Calculated properties

| Crystal | Space group | Functional | Heat of formation [eV per atom] |
|---|---|---|---|
| Sr2HfO4 | Pbam | r2SCAN | -3.41 |
| ScAgGa6 | Cmmm | r2SCAN | -0.13 |
| MnIr3 | I4/mmm | r2SCAN | -0.24 |
| CaAgSn | P-6m2 | r2SCAN | -0.56 |
| LaCr(PO4)2 | P-3 | r2SCAN+U | -2.91 |
| Pd6BP | P-31c | r2SCAN | -0.35 |
| Ti5GaSn3 | P63/mcm | r2SCAN | -0.49 |
| KBa2PaS5 | Immm | r2SCAN+rVV10 | -2.06 |
| AgSb(PO4)2 | P-3 | r2SCAN | -1.81 |
| Y5AuTe4 | I4/m | r2SCAN+rVV10 | -1.46 |
| CaPd14Bi | P4/mmm | r2SCAN | -0.19 |
| HgCdSe2 | R3m | r2SCAN+rVV10 | -0.47 |
| Cs2CrI4 | I4/mmm | r2SCAN+U+rVV10 | -1.27 |
| RbYbGaTe3 | Cmcm | r2SCAN+rVV10 | -1.16 |
| La4CoSnBi | Cmcm | r2SCAN | -0.71 |
| LaPt3Ge | I4mm | r2SCAN | -1.00 |